We ran r2SCAN+rVV10 on the reaction Zr(acac)3* + F* + Hacac(g) → Zr(acac)4* + HF(g) at a top Zr atom (originally bonded to 6 F; already out on the surface, 6.4 Å from its lattice site) on fluorinated (-111) surface of monoclinic ZrO2 with 18.0 F atoms per nm² (reconstructed surface, 1.33 nm² cell) (remark: not checked against measurements; a state may be metastable; crowded by its periodic images; the surface has many rebuilt forms, and lower ones may exist; the surface is metastable, as it has a lower form) and found that its ligand uptake energy (negative = exothermic) is 0.65 eV.
We ran r2SCAN+rVV10 on the reaction O-Ni(acac)* + H2 → O-NiH* + Hacac (co-reactant's ligand exchange; following O-H* + Ni(acac)2 → O-Ni(acac)* + Hacac; the grafted Ni is bonded to one O and one OH of the surface) on α-cristobalite SiO2(101) with 4.9 single silanols per nm² (1.63 nm² cell) and found that its d(H–O) at the TS (bond formed) is 1.13 Å, its d(Ni–H) at the TS (bond formed) is 1.59 Å, its transition-state interatomic distance of the H–H bond broken in the reaction is 1.16 Å, its TS bond length of the shorter of the two Ni–O bonds that are cleaved is 1.93 Å, its TS bond length of the longer of the two Ni–O bonds that are cleaved is 2.60 Å and its ν_i(TS), lower bound is 150 cm⁻¹.
When Ge on Zr's site next to Mg on Zr's site in monoclinic ZrO2 [P21/c] (in its lowest form at each charge) is calculated with DD-r2SCAN (remark: not checked against measurements), the lowest principal value of the defect elastic dipole, q = -2, Fermi energy at the valence-band maximum (expansion positive) is -16.6 eV, the P_2 (principal elastic dipole components ordered P_1 ≤ P_2 ≤ P_3, positive = expansive), q = -2, E_F = E_VBM is -1.0 eV and the most positive principal value of the elastic dipole tensor for charge state -2, Fermi level pinned at the VBM (positive for an expansive defect) is 3.9 eV.
We ran LAK on r2SCAN geometries on an O atom (bonded to 1 In and 2 Ga at 1.81 to 2.10 Å) in amorphous InGaZnO_x (In/Ga/Zn molar ratio 3/2/1) (pristine structure from quench run 3) (remark: such values missed their lab check; a learned potential made the glass) and found that its oxygen-17 quadrupolar coupling C_Q is 5.20 MHz.
We ran PBEsol on HSE06 geometries on a complex of a B-on-Al substitution and a B-on-Al substitution in AlN (charge +1, spin 1/2, about C1 symmetry, nucleus: Al with 4 N at 1.88 to 1.93 Å, 4.29 Å from the atom with the most spin) (remark: the isotropic part lacks core polarization) and found that its isotropic ²⁷Al HFCC is 17.0 MHz and its ²⁷Al dipolar hyperfine coupling b (A_∥ = a_iso + 2b) is 3.55 MHz.
We ran r2SCAN+rVV10 on the reaction In-O + HF → In-F + H-O of one molecule with one In-O bond in InGaZnO4 with an amorphous structure (at one 2.1 Å bond picked for a low product, with the attacked In bonded to 5 O, and the leaving O to 2 In and 2 Zn at angles of 101°, 119° and 128° to the bond) (remark: a learned potential made the glass; the molecule falls apart with no barrier; the attacked bond doesn't fully break) and found that its ΔZPE of reaction (vs. free molecule + bare glass) is 0.12 eV.
When a Zn atom (bonded to 5 O at 1.90 to 2.43 Å) in amorphous oxide of In and Zn in the atomic ratio 1:1 (pristine structure from quench run 5) is calculated with r2SCAN with semicore states (remark: such values missed their lab check; a learned potential made the glass), the ⁶⁷Zn quadrupole coupling constant (C_Q) is 22.7 MHz.
When a C interstitial in 3C-SiC [#216] (3C polytype, charge 0, D2d symmetry, local vibrational mode: the 2nd highest of 2, 2-fold degenerate) is calculated with r2SCAN (remark: the ground state's spin is unsure), the proportion of the vibrational mode's kinetic energy localised on the carbon of the defect is 0.38, the fractional contribution to the mode kinetic energy from one C neighbor 1.38 Å from the defect's C is 0.38, the higher of the kinetic energy distribution (KED) fractions for the 2 silicon atoms 1.77 Å from the defect's carbon is 0.05, the normalised kinetic energy distribution (KED) weight of the Si atom contributing more to the mode out of 2 nearby is 0.05, the squared amplitude of the normalised mass-weighted eigenvector on a Si atom 1.77 Å from the defect C, smaller of 2 such values is 0.05 and the fractional contribution of a nearby silicon atom to the kinetic energy of the mode (lesser of 2 such contributions) is 0.05.
When a C atom (in C5H7O2; bonded to O and 2 C; one of 2 alike) of reacted acetylacetone (enol) (split into C5H7O2 (on Hf) and H (on O)) on clean surface of HfO2 in the amorphous phase (areal coverage of 0.84 per square nanometer) is calculated with r2SCAN+rVV10 (remark: one small patch, and a learned potential made the glass; other products may be lower), the interatomic distance between bonded C and O atoms is 1.29 Å, the minimum bond distance r_min(C–C) is 1.40 Å, the length of the longest carbon–carbon bond is 1.50 Å and the z coordinate relative to the highest non-hydrogen atom of the slab without adsorbate is 1.1 Å.
When a complex of C on a lattice site and Na in an interstitial position in Si (spin state with total moment 0 μB for defect charge +1 and 1 μB for defect charge 0) is calculated with r2SCAN (remark: one charge is never the lowest (negative U); the pair isn't bound at some charges), the generalised configuration coordinate offset ΔQ between the +1 and 0 charge states is 9.72 amu^½ Å and the max. atomic displacement, +1/0 is 1.38 Å.
When the dissociation of adsorbed SiClF2 into adsorbed SiF2 and Cl on the Si/Ti-terminated Ti5Si3(0001) surface is calculated with r2SCAN+rVV10//rev-vdW-DF2 (remark: not checked against measurements; run without spin, with rev-vdW-DF2's change with spin added; the program warned about an electronic state), the reaction energy with each species adsorbed separately is -1.27 eV.
We ran RPBE//rev-vdW-DF2 on SiH3SiH2SiH2 adsorbed on Si-terminated Mo3Si(110) precovered with 5.9 I per nm² (surface cell area 1.35 nm²) (remark: the same calculation in rev-vdW-DF2 missed its lab check on clean surfaces) and found that its E_f (vs. SiH4(g), H2(g)) is 1.55 eV.
When La-substituted Pbca Hf0.5Zr0.5O2 (antipolar orthorhombic), La/(all cations) = 12.5%, compensating O vacancy site fraction = 3.12% (+2% biaxial strain relative to the polar phase's (111) plane, lowest-energy orientation for this phase, one Hf14Zr14La4O62 SQS cell) is calculated with r2SCAN+rVV10, the V/N_cation is 35.40 Å^3 and the (σ_xx + σ_yy)/2 with z along the plane normal, tensile positive is 5.8 GPa.
When an O atom (bonded to 4 In at 2.17 to 2.25 Å) in amorphous oxide of In and Ga in the atomic ratio 3:1 (pristine structure from quench run 7) is calculated with LAK on r2SCAN geometries (remark: such values missed their lab check; a learned potential made the glass; the sign means little, as η is near 1), the oxygen-17 quadrupolar coupling C_Q is -1.38 MHz.
When gaseous Ru(C6H6)(C4H6) (name: (benzene)(butadiene)ruthenium) is calculated with G0W0@ωB97X-D3(BJ)//ωB97X-D3(BJ) (remark: not checked against measurements), the ionisation energy of occupied level 13, counted from the highest, degenerate levels grouped is 14.3 eV, the ionisation energy of occupied level 14, counted from the highest, degenerate levels grouped is 15.2 eV, the ionisation energy of occupied level 15, counted from the highest, degenerate levels grouped is 15.2 eV, the ionisation energy of occupied level 16, counted from the highest, degenerate levels grouped is 16.1 eV, the ionisation energy of occupied level 17, counted from the highest, degenerate levels grouped is 16.2 eV and the ionisation energy of occupied level 18, counted from the highest, degenerate levels grouped is 17.0 eV.
When C in an interstitial position in ordered In0.5Al0.5P [#115] is calculated with r2SCAN with HSE06 band edges (remark: a lower state may be missing; a charge may not be stable), the maximum stable charge state is 2 e.
When a substrate-free layer, 0.47 nm thick, parallel to the (110) plane of TaN [#225] (decomposed using atomic-sphere projections, conduction along [1-10] at 300 K, film of 3 atomic planes) is calculated with r2SCAN (remark: magnetic here, unlike the bulk, perhaps spuriously; functionals differ widely on its moments; another spin state competes), the G_layer/G_total (ballistic, layer 1 from the top, Ta/N) is 39.8 % and the G_layer/G_total (ballistic, layer 2 from the top, Ta/N) is 20.5 %.
We ran DD-PBE0 + transition-state theory with r2SCAN prefactors on an interstitially incorporated O2 molecule in amorphous indium-gallium oxide (In:Ga molar ratio of 1:2) (averaged over sites neighbouring voids) (remark: a learned potential made the glass; not checked against measurements; it may sooner change its charge at most sites; a lower hop is often missed; one hop doesn't show how mobile it is) and found that its log10(Γ/s⁻¹) for O2 site-to-site hopping via the lowest barrier, q = 0, T = 100 °C is -9.5, its log10(Γ/s⁻¹) for O2 site-to-site hopping via the lowest barrier, q = 0, T = 250 °C is -3.2 and its log10(Γ/s⁻¹) for O2 site-to-site hopping via the lowest barrier, q = 0, T = 400 °C is 0.2.
When the elementary step SiH2N(CH3)2* → SiHN(CH3)2* + H* on the Si-terminated (210) surface of HfSi (cell with b < c < a) is calculated with rev-vdW-DF2 (remark: not checked against measurements), the reaction energy with each species adsorbed separately is 0.05 eV.
We ran PBEsol on r2SCAN geometries on Be migration by the interstitial mechanism in Ni3Si [Pm-3m] (remark: not checked against measurements) and found that its migration barrier within the (001) plane is 0.76 eV, its 3D migration barrier is 0.76 eV and its solution energy at the highest saddle point, relative to bulk Be is 3.07 eV.
We ran r2SCAN on Ru on the W site at the (112)[1-10] symmetric tilt grain boundary in C11b WSi2 (substitutional at the most open W site, one solute per 0.82 nm²) (remark: not checked against measurements) and found that its segregation energy relative to a substitutional site in bulk WSi2 (negative = favorable segregation) is 0.12 eV.
We ran ωB97X-D3(BJ) on the gas-phase protolysis RhCp(CO)2 + CH3CH2OH → Rh(CH3CH2O)(CO)2 + CpH and found that its activation entropy ΔS‡ at 298 K and 1 bar for the singlet pathway from isolated reactants is -176.7 J/(mol K) and its zero-point energy of the singlet transition state relative to the separated reactants is -8.4 kJ mol⁻¹.
We ran RPBE//rev-vdW-DF2 on the reaction Ir(C2H4)2(acac)* → Ir(CH3C(O)CC(CH3)O)(C2H4)2* + H* on Ir(211) precovered with 4.4 Al per nm² (1.82 nm² cell, acac: acetylacetonate) (remark: the barrier may be far too high, as the path may not begin at the reactant's lowest pose; the clean surface's value is doubtful) and found that its coverage-induced shift of the transition-state energy from its clean-surface value, both relative to the gas phase is -0.88 eV.
We ran HSE06 ΔSCF on r2SCAN+rVV10 geometries on a Si atom (in a molecule with no bond to the surface; bonded to 3 O and C) of intact adsorbed SiPh(OMe)3 on hydroxylated (0001) surface of α-Al2O3 with a bridging OH density of 15.3 nm⁻² (areal coverage of 0.73 per square nanometer) (remark: its lab check passed, but had no case like this) and found that its Si 2p3/2 BE (vs. E_vac of the adsorbate-free surface, one-point calibration to experiment) is 107.02 eV.